First-principles data

Crystal & System & Functional & Remark & Stable charge state across the 4H-SiC band gap [e] \\
\hline
O vacancy near the SiO$_2$ interface on the polar faces of 4H-SiC (model 3) & 2.3 Å into the amorphous SiO2 from interface 2, the C face, (000-1), of 4H-SiC against SiO2, at a site bonded to 2 Si & hybrid DFT (HSE06) & one site in one model; shallow levels aren't counted & 0.00 \\